Relaxed structures from a DFT study of interstitial O near the interface of Al2O3 on 4H-SiC(0001)

They can include metastable forms and reference structures, such as a clean host or a free molecule. Learned potentials proposed many of the starting structures, and made any amorphous part.

A periodic cell (Al50C75H4O82Si75), relaxed in r2SCAN:
286
Lattice="11.0974 0 0 -0.4268 11.0892 0 0.2194 0.2714 24.2736" pbc="T T T"
C 8.169 0.782 0.121
C 4.283 4.41 0.111
C 6.532 6.653 0.139
C 10.316 3.062 0.213
C 7.308 3.731 0.205
C 3.43 7.491 0.198
C 0.415 8.209 0.158
C 5.579 9.611 0.167
C 0.047 0.076 0.287
C 5.168 1.496 0.306
C 2.201 2.301 0.331
C 1.284 5.216 0.329
C 8.67 8.905 0.253
C 2.58 10.453 0.269
C 9.465 5.964 0.416
Si 4.789 6.183 0.622
Si 6.476 0.246 0.801
Si 8.596 2.505 0.79
Si 5.6 3.253 0.824
Si 1.678 7.016 0.773
Si 6.893 8.385 0.771
Si 0.448 1.822 0.874
Si 2.627 4.011 0.92
Si 7.733 5.439 0.88
Si 3.916 9.179 0.878
Si 0.863 9.882 0.871
Si 8.991 10.669 0.855
Si 3.483 1.05 0.966
Si 10.702 4.723 1.04
Si 9.908 7.688 0.974
C 4.803 6.232 2.486
C 6.457 0.281 2.724
C 8.588 2.509 2.725
C 5.587 3.26 2.741
C 1.716 6.965 2.671
C 6.902 8.423 2.703
C 3.461 1.047 2.816
C 0.484 1.79 2.774
C 2.599 3.997 2.768
C 7.725 5.462 2.775
C 9.879 7.692 2.834
C 3.879 9.177 2.763
C 0.908 9.903 2.77
C 9.014 10.654 2.755
C 10.71 4.725 2.877
Si 3.078 5.764 2.978
Si 5.18 7.911 3.332
Si 1.747 0.539 3.414
Si 9.858 1.29 3.395
Si 6.876 2.017 3.365
Si 3.897 2.788 3.425
Si 8.983 4.225 3.43
Si 5.997 5.001 3.357
Si 0.061 6.461 3.447
Si 8.154 7.191 3.404
Si 2.179 8.656 3.399
Si 10.291 9.425 3.417
Si 7.306 10.145 3.377
Si 4.33 10.89 3.408
Si 0.906 3.503 3.453
O 3.546 5.952 4.485
C 1.749 0.535 5.308
C 9.855 1.288 5.298
C 6.864 2.022 5.278
C 3.878 2.775 5.319
C 0.902 3.488 5.339
C 8.994 4.237 5.321
C 5.996 5.002 5.293
C 0.048 6.463 5.338
C 8.149 7.201 5.303
C 5.173 7.921 5.285
C 2.176 8.647 5.308
C 10.289 9.426 5.308
C 7.298 10.148 5.283
C 4.311 10.887 5.301
C 2.993 5.715 5.764
Si 6.446 0.292 5.918
Si 3.457 1.032 5.932
Si 0.466 1.762 5.943
Si 8.565 2.513 5.932
Si 5.596 3.272 5.924
Si 7.713 5.479 5.935
Si 9.852 7.7 5.937
Si 6.868 8.428 5.933
Si 3.892 9.149 5.928
Si 0.901 9.897 5.939
Si 9 10.651 5.925
Si 2.584 3.938 6.05
Si 10.71 4.729 5.952
Si 4.768 6.227 6.058
Si 1.696 6.984 6.072
C 6.439 0.29 7.808
C 3.458 1.036 7.822
C 0.476 1.768 7.832
C 8.566 2.515 7.824
C 5.604 3.269 7.819
C 10.717 4.73 7.84
C 7.737 5.485 7.826
C 9.861 7.704 7.823
C 6.873 8.431 7.83
C 3.886 9.161 7.832
C 0.904 9.897 7.83
C 9.003 10.655 7.813
C 2.604 3.97 7.913
C 4.795 6.232 7.932
C 1.732 6.963 7.93
Si 8.135 0.784 8.448
Si 5.172 1.536 8.438
Si 10.718 11.128 8.448
Si 2.183 2.251 8.498
Si 10.279 2.996 8.451
Si 7.308 3.776 8.47
Si 4.333 4.493 8.492
Si 1.319 5.215 8.51
Si 9.439 5.982 8.464
Si 6.485 6.712 8.524
Si 3.471 7.446 8.51
Si 0.455 8.186 8.509
Si 8.573 8.931 8.458
Si 5.594 9.656 8.476
Si 2.609 10.402 8.467
C 8.116 0.78 10.345
C 5.172 1.549 10.313
C 10.268 2.986 10.334
C 9.459 6 10.339
C 8.571 8.938 10.34
C 10.723 11.115 10.334
C 2.19 2.264 10.401
C 7.319 3.796 10.391
C 4.327 4.482 10.383
C 1.327 5.202 10.405
C 6.482 6.703 10.405
C 3.456 7.441 10.404
C 0.472 8.171 10.394
C 5.584 9.651 10.388
C 2.608 10.417 10.376
Si 0.463 1.756 10.931
Si 8.55 2.501 10.912
Si 8.994 10.656 10.927
Si 6.404 0.294 10.995
Si 3.487 1.056 10.983
Si 5.62 3.261 10.951
Si 2.62 3.994 10.983
Si 10.69 4.725 10.967
Si 4.768 6.216 10.993
Si 1.746 6.921 11.003
Si 9.852 7.724 10.992
Si 6.876 8.426 11.036
Si 3.877 9.164 10.99
Si 0.903 9.889 10.981
Si 7.795 5.535 11.07
H 0.471 1.705 12.405
O 10.591 4.671 12.55
H 4.729 6.185 12.486
O 6.187 0.353 12.628
O 8.43 2.442 12.573
O 5.606 3.19 12.623
O 9.744 7.901 12.646
O 6.913 8.3 12.636
O 3.757 9.262 12.642
O 0.891 9.708 12.629
O 9.072 10.742 12.561
O 3.635 1.146 12.659
O 2.764 4.011 12.662
O 8.028 5.686 12.705
O 1.824 6.874 12.667
Al 4.257 10.837 13.499
Al 3.999 2.899 13.59
Al 8.122 7.44 13.586
Al 9.342 4.141 13.669
Al 2.01 8.499 13.702
Al 10.168 9.453 13.713
Al 9.568 1.069 13.758
Al 6.905 2.364 13.764
Al 2.556 5.442 13.945
O 10.316 2.649 14.145
O 10.489 11.147 14.42
O 7.966 1.038 14.617
O 7.733 3.775 14.609
O 8.698 8.929 14.636
O 2.717 10.162 14.621
O 5.135 1.942 14.65
O 3.938 4.408 14.743
O 2.887 7.106 14.746
O 0.469 8.76 14.791
O 2.045 1.724 14.864
Al 1.108 11.095 14.868
O 1.264 4.581 14.971
Al 0.704 2.836 15.05
O 9.757 5.264 15.056
O 5.164 10.456 15.145
O 7.613 6.837 15.255
Al 7.93 5.15 15.735
Al 6.692 11.185 15.783
Al 0.132 5.52 15.983
Al 3.832 9.624 16.077
Al 8.144 8.399 16.232
Al 4.748 1.393 16.265
Al 4.447 4.419 16.425
Al 2.848 7.179 16.502
O 10.962 2.41 16.627
O 0.983 6.905 16.648
Al 0.379 8.633 16.613
O 0.599 10.706 16.613
O 6.237 4.406 16.762
O 4.539 8.012 16.83
O 6.407 1.39 16.899
O 2.322 8.9 16.87
O 7.372 10.025 16.906
O 3.482 11.134 17.035
O 4.062 2.797 17.139
O 9.705 8.476 17.149
O 8.881 5.067 17.316
O 3.259 5.55 17.274
Al 0.235 0.966 17.558
O 0.338 4.72 17.638
Al 6.856 2.961 17.684
Al 10.035 3.581 17.742
O 7.295 7.458 17.725
Al 1.923 10.474 17.855
O 8.532 2.628 18.078
Al 5.629 7.784 18.212
O 1.848 1.137 18.367
Al 1.873 5.188 18.405
Al 8.646 6.481 18.353
O 9.664 11.232 18.538
Al 3.288 2.141 18.58
O 0.579 9.083 18.606
Al 7.12 10.324 18.683
O 5.544 9.493 18.881
Al 9.899 9.081 18.965
O 10.634 2.617 19.218
O 2.385 3.579 19.202
O 6.169 3.46 19.347
Al 9.152 1.469 19.392
O 9.835 7.242 19.4
O 2.671 10.051 19.369
O 4.611 1.197 19.455
O 5.363 6.458 19.509
O 7.369 0.823 19.552
O 8.193 9.318 19.605
O 1.688 6.453 19.671
Al 4.303 10.48 19.654
O 8.143 5.506 19.755
Al 1.786 8.425 19.805
Al 6.48 5.116 19.927
Al 1.016 2.836 20.09
Al 5.94 2.038 20.434
O 3.411 8.156 20.532
Al 9.448 6.285 20.9
O 1.515 1.362 21.021
Al 4.419 6.906 21.05
O 10.213 9.705 20.953
O 9.617 1.17 21.195
O 0.661 4.18 21.157
Al 1.492 5.812 21.406
Al 8.516 9.202 21.398
O 4.52 10.35 21.42
Al 11.154 0.274 21.481
O 1.373 9.066 21.489
O 4.429 2.544 21.577
O 3.414 5.476 21.578
O 11.02 6.846 21.72
O 8.303 7.412 21.658
O 7.207 2.342 21.787
O 6.453 5.149 21.762
O 5.739 7.891 21.824
O 9.245 4.692 22.008
Al 3.027 9.351 21.988
O 7.267 10.372 21.956
Al 2.992 1.425 22.094
Al 8.262 0.949 22.38
Al 7.654 3.96 22.512
Al 6.916 6.797 22.505
Al -0.019 8.538 22.491
Al 5.754 9.605 22.472
Al 3.94 4.05 22.565
Al 10.835 4.183 22.714
O 3.518 8.047 23.049
O 2.747 10.952 23.014
O 0.379 0.35 23.135
O 2.589 2.799 23.13
O 9.349 9.149 23.109
O 1.215 5.234 23.184
H 5.364 1.758 23.485
H 9.74 6.284 23.602

A periodic cell (Al50C75H4O82Si75, charge -1, net moment 1 μB), relaxed in r2SCAN:
286
Lattice="11.0974 0 0 -0.4268 11.0892 0 0.2194 0.2714 24.2736" pbc="T T T"
C 8.161 0.79 0.122
C 4.256 4.411 0.142
C 5.558 9.634 0.144
C 10.308 3.071 0.229
C 7.292 3.73 0.197
C 6.456 6.657 0.213
C 3.404 7.499 0.235
C 0.425 8.193 0.215
C 8.677 8.911 0.215
C 0.046 0.084 0.288
C 5.154 1.508 0.307
C 2.573 10.46 0.284
C 2.193 2.321 0.378
C 1.276 5.222 0.384
C 9.453 5.974 0.406
Si 4.688 6.167 0.731
Si 6.888 8.427 0.747
Si 6.462 0.259 0.801
Si 8.586 2.514 0.797
Si 5.583 3.261 0.843
Si 8.99 10.674 0.85
Si 0.442 1.829 0.893
Si 7.711 5.445 0.852
Si 1.69 7.003 0.875
Si 3.913 9.185 0.897
Si 0.86 9.886 0.888
Si 3.476 1.057 0.983
Si 2.624 4.038 1.004
Si 9.892 7.693 0.996
Si 10.687 4.733 1.061
C 4.584 6.171 2.596
C 6.949 8.567 2.599
C 6.45 0.316 2.721
C 8.588 2.503 2.733
C 5.584 3.268 2.747
C 7.805 5.377 2.699
C 3.462 1.042 2.827
C 0.481 1.794 2.786
C 2.592 3.993 2.85
C 1.708 6.962 2.779
C 9.859 7.703 2.844
C 3.896 9.174 2.768
C 0.908 9.914 2.779
C 9.035 10.677 2.751
C 10.714 4.73 2.892
Si 5.268 7.848 3.314
Si 7.315 10.196 3.345
Si 1.749 0.544 3.419
Si 9.867 1.292 3.398
Si 6.865 2.035 3.368
Si 3.907 2.776 3.436
Si 5.967 5.037 3.406
Si 2.995 5.741 3.389
Si 8.095 7.234 3.428
Si 2.195 8.677 3.405
Si 10.291 9.428 3.42
Si 4.337 10.879 3.402
Si 0.902 3.494 3.466
Si 9.01 4.199 3.453
Si 0.03 6.483 3.467
O 6.509 6.638 3.809
C 1.755 0.543 5.312
C 9.866 1.289 5.302
C 6.876 2.007 5.286
C 3.892 2.753 5.326
C 0.907 3.496 5.344
C 9.006 4.229 5.332
C 5.996 4.907 5.346
C 3.039 5.726 5.302
C 0.062 6.461 5.349
C 5.165 7.944 5.297
C 2.187 8.675 5.308
C 10.305 9.433 5.314
C 7.31 10.151 5.268
C 4.322 10.891 5.3
C 8.227 7.221 5.357
Si 6.459 0.281 5.911
Si 3.466 1.029 5.927
Si 0.476 1.771 5.942
Si 8.572 2.506 5.934
Si 2.62 3.999 5.938
Si 7.72 5.478 5.931
Si 4.753 6.202 5.931
Si 1.771 6.95 5.945
Si 6.89 8.426 5.924
Si 3.894 9.167 5.926
Si 0.911 9.906 5.934
Si 9.008 10.649 5.918
Si 5.6 3.222 5.956
Si 10.718 4.733 5.953
Si 9.895 7.708 5.965
C 6.447 0.282 7.808
C 3.466 1.032 7.819
C 0.482 1.767 7.83
C 8.573 2.508 7.828
C 5.609 3.241 7.843
C 2.619 3.993 7.831
C 10.721 4.728 7.839
C 7.74 5.475 7.824
C 4.749 6.211 7.832
C 1.766 6.942 7.839
C 9.885 7.704 7.842
C 6.877 8.429 7.825
C 3.89 9.167 7.834
C 0.914 9.897 7.827
C 9.008 10.65 7.812
Si 8.14 0.777 8.446
Si 5.178 1.52 8.445
Si 10.285 2.993 8.446
Si 10.725 11.123 8.442
Si 2.195 2.266 8.452
Si 7.312 3.766 8.467
Si 4.33 4.483 8.453
Si 1.335 5.217 8.465
Si 9.444 5.981 8.458
Si 6.463 6.699 8.465
Si 3.471 7.439 8.466
Si 0.487 8.171 8.471
Si 8.583 8.923 8.453
Si 5.6 9.65 8.47
Si 2.613 10.404 8.463
C 8.118 0.773 10.347
C 5.176 1.537 10.318
C 10.272 2.98 10.333
C 9.46 5.994 10.333
C 8.575 8.931 10.336
C 10.727 11.11 10.331
C 2.199 2.273 10.369
C 7.323 3.788 10.388
C 4.328 4.479 10.353
C 1.332 5.199 10.375
C 6.469 6.693 10.361
C 3.459 7.435 10.371
C 0.49 8.158 10.369
C 5.586 9.645 10.384
C 2.61 10.417 10.374
Si 0.475 1.755 10.914
Si 8.553 2.494 10.908
Si 5.621 3.257 10.934
Si 8.996 10.65 10.92
Si 6.405 0.284 10.996
Si 3.487 1.058 10.973
Si 2.624 3.996 10.958
Si 10.695 4.722 10.954
Si 7.791 5.53 11.048
Si 4.765 6.21 10.963
Si 1.755 6.912 10.981
Si 9.861 7.717 10.976
Si 6.875 8.413 11.012
Si 3.877 9.157 10.974
Si 0.907 9.879 10.966
H 0.504 1.707 12.39
O 10.597 4.671 12.54
H 4.729 6.181 12.456
O 6.18 0.341 12.63
O 8.427 2.435 12.572
O 5.606 3.193 12.611
O 2.768 4.014 12.643
O 1.831 6.865 12.649
O 9.748 7.896 12.633
O 6.911 8.274 12.613
O 3.748 9.25 12.631
O 0.883 9.691 12.616
O 9.068 10.737 12.557
O 3.628 1.152 12.654
O 8.021 5.682 12.687
Al 4.243 10.828 13.487
Al 4.006 2.909 13.572
Al 8.121 7.429 13.571
Al 9.342 4.142 13.658
Al 2.002 8.495 13.688
Al 10.16 9.448 13.701
Al 9.557 1.067 13.751
Al 6.901 2.369 13.763
Al 2.545 5.44 13.931
O 10.313 2.646 14.137
O 10.477 11.143 14.414
O 7.957 1.038 14.618
O 7.731 3.779 14.604
O 8.693 8.918 14.628
O 2.707 10.158 14.61
O 5.132 1.959 14.651
O 3.929 4.411 14.736
O 2.871 7.102 14.741
O 0.46 8.766 14.788
O 2.027 1.71 14.88
Al 1.091 11.082 14.872
O 1.257 4.576 14.966
Al 0.694 2.83 15.052
O 9.753 5.257 15.052
O 5.148 10.462 15.141
O 7.607 6.83 15.244
Al 7.929 5.149 15.738
Al 6.675 11.191 15.785
Al 0.126 5.515 15.983
Al 3.818 9.626 16.073
Al 8.13 8.394 16.228
Al 4.729 1.4 16.261
Al 4.432 4.418 16.423
Al 2.832 7.181 16.498
O 10.942 2.415 16.628
O 0.968 6.906 16.641
Al 0.359 8.632 16.616
O 0.575 10.699 16.614
O 6.223 4.4 16.764
O 4.523 8.012 16.828
O 6.39 1.394 16.901
O 2.307 8.902 16.859
O 7.355 10.023 16.9
O 3.463 11.137 17.026
O 4.041 2.799 17.141
O 9.686 8.463 17.159
O 8.88 5.087 17.321
O 3.243 5.552 17.274
Al 0.216 0.968 17.556
O 0.333 4.722 17.638
Al 6.834 2.962 17.703
O 7.272 7.454 17.717
Al 10.023 3.59 17.752
Al 1.906 10.469 17.853
O 8.515 2.648 18.09
Al 5.611 7.788 18.218
O 1.831 1.13 18.36
Al 1.863 5.191 18.418
Al 8.636 6.502 18.365
O 9.631 11.243 18.521
Al 3.264 2.141 18.585
O 0.567 9.078 18.602
Al 7.106 10.324 18.683
O 5.521 9.5 18.876
Al 9.887 9.102 18.99
O 10.622 2.627 19.225
O 2.363 3.579 19.206
Al 9.133 1.476 19.399
O 6.143 3.474 19.361
O 9.816 7.255 19.431
O 2.659 10.041 19.363
O 7.358 0.823 19.544
O 4.592 1.204 19.458
O 5.338 6.474 19.523
O 8.159 9.296 19.602
O 1.672 6.452 19.685
Al 4.285 10.485 19.662
O 8.118 5.527 19.763
Al 1.76 8.434 19.826
Al 6.457 5.134 19.948
Al 0.996 2.85 20.113
Al 5.895 2.059 20.458
O 3.375 8.156 20.567
Al 9.419 6.295 20.93
O 10.19 9.748 20.877
O 1.505 1.372 21.021
Al 4.396 6.915 21.081
O 9.605 1.186 21.199
O 0.661 4.187 21.189
Al 1.494 5.815 21.435
Al 8.526 9.2 21.398
O 4.505 10.347 21.42
Al 11.141 0.275 21.486
O 1.343 9.087 21.512
O 4.393 2.553 21.591
O 3.402 5.472 21.589
O 11.014 6.843 21.74
O 8.275 7.413 21.716
O 7.187 2.345 21.783
O 6.438 5.16 21.778
O 5.716 7.9 21.845
O 9.238 4.694 22.01
Al 3.009 9.349 22.025
O 7.275 10.372 21.955
Al 2.954 1.437 22.13
Al 8.251 0.956 22.387
Al 7.641 3.963 22.515
Al 5.75 9.624 22.47
Al 3.909 4.057 22.61
Al 6.869 6.804 22.567
Al 0.016 8.496 22.564
Al 10.831 4.205 22.746
O 2.741 10.956 23.022
O 0.403 0.396 23.135
O 3.468 8.021 23.077
O 9.412 9.178 23.078
O 2.572 2.813 23.17
O 1.222 5.255 23.223
H 5.343 1.768 23.487
H 9.759 6.306 23.596

A periodic cell (Al50C75H4O82Si75, net moment 2 μB), relaxed in r2SCAN:
286
Lattice="11.0974 0 0 -0.4268 11.0892 0 0.2194 0.2714 24.2736" pbc="T T T"
C 8.162 0.792 0.12
C 4.26 4.424 0.141
C 10.312 3.074 0.226
C 7.298 3.728 0.196
C 6.468 6.653 0.226
C 3.391 7.525 0.208
C 0.415 8.202 0.207
C 8.669 8.912 0.227
C 5.558 9.639 0.151
C 0.043 0.089 0.286
C 5.155 1.521 0.315
C 2.568 10.477 0.273
C 2.195 2.334 0.374
C 1.278 5.231 0.377
C 9.454 5.974 0.413
Si 4.688 6.189 0.673
Si 6.464 0.267 0.797
Si 8.594 2.511 0.79
Si 5.59 3.276 0.826
Si 6.882 8.429 0.758
Si 8.988 10.678 0.849
Si 0.444 1.834 0.887
Si 7.722 5.428 0.859
Si 1.682 7.014 0.859
Si 3.903 9.208 0.886
Si 0.856 9.893 0.88
Si 3.474 1.07 0.98
Si 2.626 4.05 0.998
Si 9.889 7.697 0.991
Si 10.693 4.733 1.054
C 4.432 6.366 2.507
C 6.926 8.555 2.627
C 6.449 0.321 2.72
C 8.598 2.499 2.733
C 5.585 3.29 2.748
C 7.856 5.355 2.721
C 3.462 1.065 2.827
C 0.486 1.796 2.783
C 2.605 4.005 2.849
C 1.704 6.975 2.771
C 9.842 7.698 2.844
C 3.871 9.224 2.762
C 0.898 9.92 2.775
C 9.029 10.676 2.75
C 10.739 4.727 2.887
Si 5.208 7.92 3.302
Si 1.748 0.548 3.42
Si 9.876 1.285 3.402
Si 6.887 2.022 3.378
Si 3.901 2.786 3.449
Si 2.971 5.74 3.419
Si 8.069 7.201 3.403
Si 2.181 8.693 3.405
Si 10.282 9.426 3.417
Si 7.316 10.197 3.355
Si 4.329 10.908 3.407
Si 0.917 3.489 3.469
Si 9.064 4.174 3.465
Si 6.155 4.896 3.514
Si 0.024 6.481 3.465
O 6.313 6.551 3.665
C 1.754 0.537 5.312
C 9.871 1.281 5.303
C 6.884 1.997 5.29
C 3.9 2.752 5.333
C 0.917 3.49 5.345
C 9.024 4.215 5.339
C 3.045 5.721 5.309
C 0.057 6.455 5.343
C 8.172 7.187 5.317
C 5.153 7.944 5.285
C 2.18 8.674 5.304
C 10.294 9.421 5.309
C 7.309 10.144 5.27
C 4.321 10.891 5.301
C 6.032 4.882 5.386
Si 6.459 0.272 5.919
Si 3.463 1.024 5.936
Si 0.479 1.764 5.949
Si 8.582 2.494 5.947
Si 4.759 6.2 5.931
Si 1.765 6.951 5.949
Si 9.867 7.693 5.942
Si 6.872 8.421 5.917
Si 3.883 9.169 5.929
Si 0.901 9.9 5.936
Si 9.007 10.642 5.924
Si 5.608 3.196 5.985
Si 2.624 3.991 5.952
Si 10.731 4.725 5.963
Si 7.743 5.458 5.96
C 6.446 0.274 7.81
C 3.465 1.025 7.822
C 0.483 1.761 7.832
C 8.575 2.499 7.833
C 2.621 3.986 7.836
C 10.725 4.72 7.843
C 7.746 5.466 7.834
C 4.753 6.201 7.826
C 1.764 6.935 7.836
C 9.87 7.692 7.821
C 6.873 8.419 7.815
C 3.888 9.16 7.829
C 0.909 9.889 7.824
C 9.006 10.643 7.812
C 5.61 3.229 7.856
Si 10.722 11.116 8.447
Si 8.14 0.769 8.454
Si 5.176 1.508 8.457
Si 2.195 2.259 8.462
Si 10.287 2.986 8.455
Si 7.316 3.755 8.481
Si 4.331 4.475 8.462
Si 1.337 5.21 8.473
Si 9.448 5.973 8.466
Si 6.464 6.692 8.469
Si 3.469 7.433 8.466
Si 0.477 8.163 8.464
Si 8.579 8.916 8.451
Si 5.597 9.642 8.47
Si 2.608 10.396 8.466
C 8.117 0.767 10.349
C 5.175 1.529 10.324
C 10.272 2.974 10.338
C 9.461 5.989 10.335
C 8.573 8.924 10.331
C 10.726 11.103 10.331
C 2.199 2.266 10.373
C 7.323 3.781 10.393
C 4.329 4.473 10.356
C 1.333 5.193 10.376
C 6.469 6.687 10.359
C 3.458 7.428 10.366
C 0.485 8.15 10.359
C 5.585 9.637 10.379
C 2.608 10.409 10.372
Si 0.476 1.747 10.92
Si 8.553 2.487 10.916
Si 5.621 3.25 10.943
Si 8.995 10.643 10.923
Si 6.404 0.275 11
Si 3.487 1.05 10.979
Si 2.624 3.99 10.965
Si 10.696 4.717 10.96
Si 4.765 6.205 10.966
Si 1.753 6.907 10.981
Si 9.859 7.711 10.978
Si 6.874 8.408 11.012
Si 3.876 9.149 10.975
Si 0.905 9.87 10.965
Si 7.791 5.526 11.053
H 0.506 1.698 12.395
O 10.597 4.671 12.544
H 4.731 6.181 12.457
O 6.178 0.322 12.629
O 8.427 2.43 12.576
O 5.604 3.188 12.614
O 2.767 4.009 12.646
O 1.832 6.862 12.646
O 9.748 7.894 12.632
O 6.91 8.272 12.611
O 3.748 9.242 12.629
O 0.882 9.679 12.611
O 9.069 10.733 12.558
O 3.628 1.142 12.657
O 8.019 5.685 12.687
Al 4.245 10.816 13.49
Al 4.001 2.902 13.582
Al 8.12 7.431 13.574
Al 9.349 4.14 13.668
Al 2 8.489 13.691
Al 10.166 9.445 13.704
Al 9.56 1.064 13.755
Al 6.903 2.375 13.774
Al 2.547 5.438 13.936
O 10.318 2.643 14.138
O 10.488 11.142 14.408
O 7.959 1.038 14.619
O 7.736 3.782 14.606
O 8.695 8.92 14.626
O 2.707 10.156 14.61
O 5.138 1.96 14.654
O 3.93 4.411 14.736
O 2.87 7.102 14.74
O 0.461 8.756 14.788
O 2.039 1.72 14.876
Al 1.101 11.092 14.873
O 1.259 4.579 14.967
Al 0.698 2.833 15.054
O 9.755 5.261 15.057
O 5.149 10.462 15.143
O 7.607 6.834 15.246
Al 7.928 5.153 15.741
Al 6.677 11.19 15.785
Al 0.13 5.519 15.985
Al 3.819 9.629 16.076
Al 8.134 8.397 16.227
Al 4.734 1.401 16.263
Al 4.437 4.422 16.422
Al 2.837 7.183 16.497
O 10.946 2.416 16.629
Al 0.364 8.633 16.615
O 0.581 10.704 16.612
O 0.975 6.907 16.651
O 6.228 4.405 16.761
O 4.527 8.016 16.825
O 6.393 1.393 16.904
O 2.309 8.905 16.865
O 7.36 10.026 16.902
O 3.465 11.14 17.03
O 4.047 2.803 17.14
O 9.69 8.465 17.159
O 8.878 5.086 17.324
O 3.25 5.556 17.275
Al 0.219 0.969 17.555
O 0.333 4.724 17.639
Al 6.839 2.965 17.695
Al 10.024 3.592 17.75
O 7.279 7.458 17.72
Al 1.908 10.476 17.855
O 8.518 2.643 18.083
Al 5.617 7.794 18.21
O 1.831 1.139 18.364
Al 1.864 5.199 18.411
Al 8.642 6.504 18.363
O 9.641 11.243 18.532
Al 3.266 2.149 18.581
O 0.567 9.087 18.604
Al 7.108 10.329 18.682
O 5.526 9.504 18.876
Al 9.887 9.103 18.984
O 10.618 2.636 19.23
O 2.368 3.588 19.206
Al 9.136 1.48 19.396
O 6.153 3.478 19.359
O 9.818 7.262 19.432
O 2.658 10.056 19.37
O 4.593 1.213 19.46
O 5.349 6.477 19.52
O 7.357 0.829 19.552
O 8.166 9.308 19.607
O 1.675 6.46 19.684
Al 4.289 10.495 19.652
O 8.126 5.53 19.767
Al 1.765 8.437 19.815
Al 6.465 5.135 19.942
Al 0.999 2.857 20.103
Al 5.908 2.058 20.447
O 3.385 8.166 20.552
Al 9.422 6.3 20.927
O 10.193 9.736 20.909
O 1.504 1.382 21.025
Al 4.401 6.919 21.057
O 9.606 1.185 21.199
O 0.668 4.193 21.186
Al 1.492 5.826 21.428
Al 8.518 9.203 21.399
O 4.508 10.358 21.416
Al 11.143 0.281 21.482
O 1.347 9.09 21.501
O 4.402 2.565 21.592
O 3.406 5.489 21.594
O 11.011 6.848 21.744
O 8.272 7.415 21.717
O 7.189 2.346 21.787
O 6.441 5.159 21.78
O 5.705 7.893 21.868
O 9.241 4.696 22.015
Al 3.008 9.372 21.997
O 7.268 10.372 21.96
Al 2.961 1.453 22.117
Al 8.251 0.956 22.378
Al 7.647 3.962 22.506
Al 0.002 8.519 22.539
Al 5.743 9.626 22.468
Al 3.913 4.067 22.597
Al 6.873 6.8 22.564
Al 10.836 4.205 22.735
O 2.739 10.975 23.018
O 0.392 0.388 23.134
O 3.449 8.061 23.069
O 9.388 9.176 23.093
O 2.579 2.824 23.17
O 1.225 5.258 23.221
H 5.344 1.789 23.494
H 9.751 6.303 23.601
